- ScGa<sub>2</sub>AlN<sub>4</sub> [Cmmm, no. 65], Fe dopant on a Ga site (Fe<sub>Ga</sub>), 1 in every 8 substituted: DFT (PBEsol) (remark: doubtful) energy of substitution 0.82 eV
- eta2-AlCu, Ga dopant on an Al site (Ga<sub>Al</sub>) (next to 5 Al and 6 Cu), 1 in every 15 substituted: DFT (PBEsol) energy of substitution 0.21 eV
- YCoGa [P31m, no. 157], In dopant on a Ga site (In<sub>Ga</sub>), 1 in every 9 substituted: r2SCAN+SOC (remark: doubtful: it includes the strain energy of another functional's geometry) energy of substitution 0.30 eV
- eulytine-type Bi<sub>4</sub>Ge<sub>3</sub>O<sub>12</sub>, Se dopant on a Bi site (Se<sub>Bi</sub>), 1 in every 8 substituted: MS-PBEl (remark: doubtful: it includes the strain energy of another functional's geometry) energy of substitution 4.39 eV
- fluorite-type PtIn<sub>2</sub>, Rh dopant on an In site (Rh<sub>In</sub>), 1 in every 16 substituted: HSE06 hybrid DFT (remark: doubtful) energy of substitution 1.09 eV
- TiSi2-type RuAl<sub>2</sub>, Os dopant on a Ru site (Os<sub>Ru</sub>), 1 in every 8 substituted: mBEEF (remark: doubtful: it includes the strain energy of another functional's geometry) energy of substitution 0.56 eV
- Hf<sub>3</sub>TaAl<sub>2</sub>C<sub>2</sub> [P3m1, no. 156], Zr dopant on a Hf site (Zr<sub>Hf</sub>) (site 2 of 3), 1 in every 12 substituted: DFT (PBEsol) energy of substitution 0.07 eV
- AuIn [P63/mmc], Pb substituting for In, 1 in 16: r2SCAN+SOC (remark: doubtful: it includes the strain energy of another functional's geometry) energy of substitution 0.46 eV
- β-ZnP<sub>2</sub>, B dopant on a P site (B<sub>P</sub>) (site 4 of 4), 1 in every 16 substituted: MS1 (remark: doubtful: it includes the strain energy of another functional's geometry) energy of substitution 2.58 eV
- NiTeO [P4/nmm, no. 129], Al dopant on a Ni site (Al<sub>Ni</sub>), 1 in every 8 substituted: DFT (PBEsol) energy of substitution -3.85 eV
- Pt<sub>2</sub>In<sub>3</sub> [P-3m1, no. 164], Pb dopant on an In site (Pb<sub>In</sub>) (6-fold site), 1 in every 18 substituted: rev-vdW-DF2 (remark: doubtful: it includes the strain energy of another functional's geometry) energy of substitution 1.27 eV
- B8 BaO, Ca dopant on a Ba site (Ca<sub>Ba</sub>), 1 in every 18 substituted: r2SCAN meta-GGA energy of substitution -0.08 eV
- Ag2HgSiS4 [Pmn21], Cu substituting for Hg, 1 in 4: HSE06 hybrid DFT (remark: doubtful: it includes the strain energy of another functional's geometry) energy of substitution 0.77 eV
- gamma-GaSe, Cr dopant on a Ga site (Cr<sub>Ga</sub>) (site 1 of 2), 1 in every 14 substituted: rVV10 energy of substitution 1.84 eV
- Ti<sub>4</sub>O<sub>5</sub> [I4/m, no. 87], Pb dopant on a Ti site (Pb<sub>Ti</sub>), 1 in every 16 substituted: r2SCAN+SOC (remark: doubtful: it includes the strain energy of another functional's geometry) energy of substitution 6.63 eV
- AlB2 [P6/mmm], Zn substituting for Al, 1 in 8: WC (remark: doubtful: it includes the strain energy of another functional's geometry) energy of substitution 0.83 eV
- TiCr<sub>2</sub> [Fd-3m, no. 227], Si dopant on a Ti site (Si<sub>Ti</sub>), 1 in every 8 substituted: DFT (PBEsol) energy of substitution 0.04 eV
- Mo<sub>4</sub>S<sub>2</sub>SeTe<sub>5</sub> [P3m1, no. 156], P dopant on a S site (P<sub>S</sub>) (site 2 of 2), 1 in every 6 substituted: rev-vdW-DF2 energy of substitution 1.17 eV
- BNbO<sub>4</sub> [F-43m, no. 216], F dopant on an O site (F<sub>O</sub>), 1 in every 16 substituted: r2SCAN meta-GGA energy of substitution 1.49 eV
- RuO<sub>3</sub> [P6<sub>3</sub>22, no. 182], P dopant on an O site (P<sub>O</sub>), 1 in every 18 substituted: HSE06 hybrid DFT (remark: doubtful: it includes the strain energy of another functional's geometry) energy of substitution -5.04 eV
- Cu<sub>3</sub>AsS<sub>2</sub>Se<sub>2</sub> [Fmm2, no. 42], W dopant on an As site (W<sub>As</sub>), 1 in every 4 substituted: HSE06 hybrid DFT (remark: doubtful: a missing or small moment may come from starting with too little spin, or none) energy of substitution -0.01 eV
- Sc<sub>4</sub>As<sub>3</sub>Te [P6<sub>3</sub>/mmc, no. 194], Ni dopant on an As site (Ni<sub>As</sub>) (site 1 of 2), 1 in every 18 substituted: HSE06 hybrid DFT energy of substitution 3.94 eV
- thortveitite-type In2Ge2O7 [C2/m], Si substituting for Ge, 1 in 6: DFT (PBEsol) energy of substitution -3.46 eV
- Li<sub>2</sub>PbSnS<sub>2</sub>Se<sub>2</sub> [C2, no. 5], O dopant on a S site (O<sub>S</sub>), 1 in every 8 substituted: SevenNet-0 (machine-learned potential) energy of substitution -1.36 eV